Computed values

formula  case  theory  remark  decadic logarithm of the reverse reaction rate constant, k in s⁻¹, at 250 °C  log10 γ (γ = reaction probability per collision) at 250 °C
hydroxylated monoclinic ZrO2 (-111) surface with a bridging OH density of 4.5 nm⁻²  reaction O-H* + Zr(NMe2)4 → O-Zr(NMe2)3* + HNMe2 (Zr(NMe2)4 = tetrakis(dimethylamido)zirconium) at a full inhibitor layer of aniline (bound by aniline + OH* → C6H6N* + H2O; 2.3 per nm²), less one molecule per cell,, 1.33 nm² slab cell, gas phase at 10 Pa  transition-state theory on rev-vdW-DF2//r²SCAN+rVV10  not checked against measurements; other bonds change too; with estimated vibrations  12.2  0.0